formula; symmetry; functional; refractive index na at 589 nm; RI at 589 nm (along b); index of refraction along c at a wavelength of 589 nm
PbCa3Te4; Cmmm, no. 65; r²SCAN+rVV10 shifted to the HSE06 gap; 3.01; 2.98; 3.03